DFT results

crystal & space group & system & method & remark & principal ¹¹⁹Sn hyperfine value (smallest in size) [MHz] & principal ¹¹⁹Sn hyperfine value (middle in size) [MHz] & principal ¹¹⁹Sn hyperfine value (largest in size) [MHz] \\
\hline
rutile SnO$_2$ & P4$_2$/mnm, No. 136 & substitutional Mg impurity at the Sn site, charge 0, spin 1, about C2v symmetry, nucleus: Sn with 6 O at 2.01 to 2.15 Å, 2.15 Å from the atom with the most spin, mean of 2 alike & hybrid DFT (HSE06) & the isotropic part lacks core polarization & 68.3 & 70.1 & 77.6 \\